Simulation summary

TaW2ReP4 (P-6m2) by r2SCAN (remark: doubtful) => resistivity from phonons at 300 K (along c) 41.88 μΩ cm
K₂HgSnSe₄ (I-42m) by r2SCAN => lowest optical phonon at the zone centre (negative if imaginary) 35.97 cm⁻¹